ωB97M-V//ωB97X-D3(BJ) run on gas-phase electron-impact dissociative ionization Ir(CO)(PH3) + e⁻ → PH3⁺ + Ir(CO) + 2e⁻ (remark: not checked against measurements) finished: thermochemical threshold at 0 K = 11.62 eV